{"formula": "Sc₂Zr₂Au", "sg": "I4/mmm", "xc": "r2SCAN meta-GGA", "ρ × λ parallel to the c axis [10⁻¹⁶ Ω m²]": 11.96}
{"formula": "VCuAl", "sg": "I4mm", "case": "on the lattice of TaCuAl", "xc": "r2SCAN meta-GGA", "ρ × λ parallel to the c axis [10⁻¹⁶ Ω m²]": 56.29}
{"formula": "SrIn₄", "sg": "I4/mmm", "case": "constrained to the KIn₄ lattice", "xc": "r2SCAN meta-GGA", "ρ × λ parallel to the c axis [10⁻¹⁶ Ω m²]": 51.98}
{"formula": "PdCd₂", "sg": "I4/mcm", "case": "constrained to the PdIn₂ lattice", "xc": "DFT (PBEsol)", "ρ × λ parallel to the c axis [10⁻¹⁶ Ω m²]": 22.53}
{"formula": "LaPt₂CuSi₂", "sg": "P3̄m1", "case": "constrained to the LaPt₂PdSi₂ lattice", "xc": "r2SCAN meta-GGA", "ρ × λ parallel to the c axis [10⁻¹⁶ Ω m²]": 21.36}
{"formula": "Hf2ZnGa", "sg": "P4/mmm", "xc": "DFT (PBEsol)", "remark": "doubtful: two programs disagree under PBEsol", "ρ × λ parallel to the c axis [10⁻¹⁶ Ω m²]": 27.89}
{"formula": "Ca2PdAgP2", "sg": "P-6m2", "case": "on the lattice of Ca2PdCuP2", "xc": "r2SCAN meta-GGA", "ρ × λ parallel to the c axis [10⁻¹⁶ Ω m²]": 16900}
{"formula": "Mg₂ScCu", "sg": "P4mm", "xc": "r2SCAN meta-GGA", "ρ × λ parallel to the c axis [10⁻¹⁶ Ω m²]": 11.72}
{"formula": "RuAl₅", "sg": "P4/mmm", "xc": "DFT (PBEsol)", "ρ × λ parallel to the c axis [10⁻¹⁶ Ω m²]": 14.24}
{"formula": "BaPt3P", "sg": "P4mm", "case": "on the lattice of SrPt3P", "xc": "r2SCAN meta-GGA", "ρ × λ parallel to the c axis [10⁻¹⁶ Ω m²]": 11.85}
{"formula": "Sr4PtAu", "sg": "P4/mmm", "xc": "DFT (PBEsol)", "remark": "doubtful", "ρ × λ parallel to the c axis [10⁻¹⁶ Ω m²]": 23.33}
{"formula": "CaPdP", "sg": "P6₃/mmc", "xc": "r2SCAN meta-GGA", "ρ × λ parallel to the c axis [10⁻¹⁶ Ω m²]": 48.88}
{"formula": "Sr2Pt3Sn", "sg": "R-3m", "case": "on the lattice of Sr2Rh3Sn", "xc": "r2SCAN meta-GGA", "ρ × λ parallel to the c axis [10⁻¹⁶ Ω m²]": 8.690}
{"formula": "SrCuSi", "sg": "P6₃/mmc", "xc": "r2SCAN meta-GGA", "remark": "doubtful: two programs disagree under PBEsol", "ρ × λ parallel to the c axis [10⁻¹⁶ Ω m²]": 140.0}
{"formula": "Ca₂CuIn", "sg": "P4/mmm", "case": "constrained to the Ca₂AgIn lattice", "xc": "r2SCAN meta-GGA", "ρ × λ parallel to the c axis [10⁻¹⁶ Ω m²]": 14.62}
{"formula": "CaY2SbN", "sg": "P4/mmm", "xc": "r2SCAN meta-GGA", "ρ × λ parallel to the c axis [10⁻¹⁶ Ω m²]": 13.46}
{"formula": "PtGaSi", "sg": "P4/nmm", "xc": "DFT (PBEsol)", "ρ × λ parallel to the c axis [10⁻¹⁶ Ω m²]": 14.24}
{"formula": "Au₄Ag", "sg": "I4/mmm", "xc": "r2SCAN meta-GGA", "ρ × λ parallel to the c axis [10⁻¹⁶ Ω m²]": 10.60}
{"formula": "Hf₂V₃Cu", "sg": "R3̄m", "xc": "r2SCAN meta-GGA", "ρ × λ parallel to the c axis [10⁻¹⁶ Ω m²]": 11.66}
{"formula": "ScTiB₄", "sg": "P6/mmm", "case": "superlattice period 1 + 1", "xc": "r²SCAN+D3(BJ)-ATM", "ρ × λ parallel to the c axis [10⁻¹⁶ Ω m²]": 12.25}
{"formula": "YSc2Ni3", "sg": "P4/mmm", "xc": "r2SCAN meta-GGA", "ρ × λ parallel to the c axis [10⁻¹⁶ Ω m²]": 8.871}
{"formula": "Au₂AgSn₂", "sg": "P3m1", "case": "constrained to the Pd₂AgSn₂ lattice", "xc": "r2SCAN meta-GGA", "remark": "doubtful", "ρ × λ parallel to the c axis [10⁻¹⁶ Ω m²]": 15.01}
{"formula": "ordered Sr₀.₅Ca₀.₅Si₂", "sg": "I4̄m2", "xc": "r2SCAN meta-GGA", "ρ × λ parallel to the c axis [10⁻¹⁶ Ω m²]": 34.48}
{"formula": "SrIrCoSi2", "sg": "I-4m2", "xc": "r2SCAN meta-GGA", "ρ × λ parallel to the c axis [10⁻¹⁶ Ω m²]": 15.90}